Simulation summary

Mn$_2$Pd$_5$Cu (No. 65) was studied in DFT (r2SCAN), where its bulk modulus B equals 157 GPa.

tricalcium tungstate (Ca$_3$WO$_6$) (No. 148) was studied in DFT (r2SCAN), where its bulk modulus B equals 118 GPa.

Within DFT (r2SCAN), TaGa2 (I41/amd) is found to have a bulk modulus B of 149 GPa.

Within DFT (r2SCAN), alpha-boron oxide (No. 152) is found to have a bulk modulus B of 52 GPa. As measured, B2O3 (amorphous) has a bulk modulus of 13 GPa (adiabatic).

Within DFT (r2SCAN), Sr3CaO4 (Pm-3m) is found to have a bulk modulus B of 98 GPa.

Sr3WO6 (P21/c) was studied in DFT (r2SCAN), where its bulk modulus B equals 117 GPa.

Within DFT (r2SCAN), tungsten digermanide (WGe$_2$) (No. 139) is found to have a bulk modulus B of 191 GPa.

Mg$_5$Cd$_6$ (No. 65) was studied in DFT (r2SCAN), where its bulk modulus B equals 50 GPa.

ZrMnSi (No. 62) was studied in r2SCAN+rVV10, where its bulk modulus B equals 131 GPa.

Within DFT (r2SCAN), BaMn$_2$Sb$_2$ (No. 139) is found to have a bulk modulus B of 40 GPa.

Within DFT (r2SCAN), Pt$_3$Se$_4$ (No. 166) is found to have a bulk modulus B of 51 GPa.

Tl3BSe2S (P21/m) was studied in r2SCAN+rVV10, where its bulk modulus B equals 22 GPa.

Rb$_2$Sn$_2$O$_3$ (No. 62) was studied in r2SCAN+rVV10, where its bulk modulus B equals 16 GPa.

Th$_3$Ru$_2$Al$_4$ (No. 174) was studied in DFT (r2SCAN), where its bulk modulus B equals 106 GPa.

Within r2SCAN+rVV10, ZnMnIn4S8 (Cm) is found to have a bulk modulus B of 46 GPa.

Within DFT (r2SCAN), Ca5Ge3 (I4/mcm) is found to have a bulk modulus B of 41 GPa.

Ba$_5$V$_5$O$_{14}$ (No. 164) was studied in DFT (r2SCAN), where its bulk modulus B equals 102 GPa.

Within DFT (r2SCAN), pyrochlore yttrium iridate is found to have a bulk modulus B of 218 GPa.

Within DFT (r2SCAN), Zr$_4$NiGe (No. 97) is found to have a bulk modulus B of 122 GPa.

beta-diniobium nitride (No. 162) was studied in DFT (r2SCAN), where its bulk modulus B equals 271 GPa.

PtCrSbO$_6$ (No. 102) was studied in r2SCAN+U, where its bulk modulus B equals 236 GPa.

Within r2SCAN+rVV10, La$_4$Si$_2$I$_3$ (No. 164) is found to have a bulk modulus B of 30 GPa.

Within DFT (r2SCAN), LaPtAl$_3$ (No. 107) is found to have a bulk modulus B of 98 GPa.

AgCuTiTe$_3$ (No. 12) was studied in DFT (r2SCAN), where its bulk modulus B equals 41 GPa.